First-principles data

| formula | space group | system | method | remark | formation energy per atom [eV/atom] | experimental value |
|---|---|---|---|---|---|---|
| tetragonal HfTiN₂ | P4/nmm | 2 + 2 superlattice | GGA-PBE | - | -1.73 | - |
| CsCl-type LiI | - | - | SCAN | - | -1.18 | LiI (Fm-3m): formation enthalpy = -64.8 kcal/mol (single crystal, 298 K) |
| hexagonal WNbAlC | P6̄m2 | - | r²SCAN | - | -0.33 | - |
| B2 MgSc | Pm-3m | - | r²SCAN | - | -0.06 | - |
| cubic Y₃TiN₄ | Pm3̄m | - | GGA-PBEsol | - | -1.73 | - |
| hexagonal Hf₃MoN₄ | P6̄m2 | - | r²SCAN | - | -1.38 | - |
| Li5Sn2 | R-3m | - | LDA | - | -0.46 | formation enthalpy = -282 kJ/mol (δ) |
| wurtzite BP | P6₃mc | - | GGA-PBE | - | -0.42 | BP (cubic, F-43m): formation enthalpy = -115.5 kJ/mol (298 K) |
| low cristobalite (SiO₂) | - | - | GGA-PBEsol | - | -2.88 | formation enthalpy = -909.5 kJ/mol (α-cristobalite, 298 K) |
| tetragonal Ti₂RuCu | P4mm | - | r²SCAN | - | -0.22 | - |
| CaIrSi3 | I4mm | - | GGA-PBEsol | - | -0.68 | - |
| trigonal YAlN₂ | P3m1 | - | PET-OMAD-S (machine-learned potential) | - | -1.32 | - |
| cubic K₄HI₃ | Pm3̄m | - | LDA | - | -1.32 | - |
| trigonal YGaN₂ | P3m1 | - | MACE-MPA-0 (machine-learned potential) | - | -0.89 | - |
| MoSi2-type Hf₂Cu | - | - | GGA-PBEsol | - | -0.16 | - |
| tetragonal Li₂AlGaTe₄ | I4̄ | - | GGA-PBEsol | - | -0.62 | - |
| cubic ScPb₃Se₄ | Pm3̄m | - | PET-OMAD-S (machine-learned potential) | - | -0.70 | - |
| trigonal AuAg₂Cd | P3̄m1 | - | PBEsol+D3(BJ) | - | -0.05 | - |
| rhombohedral NaAsCO | R3m | - | vdW-DF-C09 | doubtful: it relaxed to a cell whose proportions differ from the given one's by over 8% | -0.35 | - |
| tetragonal Li₂CN₂ | I4/mmm | - | GGA-PBEsol | - | -0.72 | - |
| trigonal WTaCSi | P3m1 | - | r²SCAN | - | -0.15 | - |
| Ba2Cl3F | Pn-3m | - | GGA-PBEsol | - | -2.84 | - |
| trigonal Nb₄Al₂CN | P3̄m1 | - | GGA-PBE | - | -0.65 | - |
| antifluorite Mg₂Sn | - | - | PET-MAD-S 1.6 (machine-learned potential) | - | -0.27 | formation enthalpy = -76.57 kJ/mol (antifluorite, 300 K) |
| hexagonal ScAuGa | P6₃mc | - | GGA-PBEsol | - | -0.78 | - |
| tetragonal CaCrS₄ | I4₁/amd | - | LDA | doubtful: it includes the strain energy of another functional's geometry | -1.01 | - |
| orthorhombic NbC | Cmcm | - | PET-OMat-S (machine-learned potential) | - | -0.21 | NbC (Fm-3m): formation enthalpy = -140.7 kJ/mol (298 K) |
| trigonal ZrSiC₂ | P3m1 | - | GGA-PBEsol | - | 0.00 | - |
| A15 Ti₃Hg | - | - | RPBE | - | -0.21 | - |
| orthorhombic Al₃PAsSb | Imm2 | - | GGA-PBEsol | - | -0.33 | - |
| Heusler TiPd2Sn | Fm-3m | - | LDA | - | -0.64 | - |
| TiTaMo2 | Fm-3m | - | r2SCAN+SOC | - | -0.11 | - |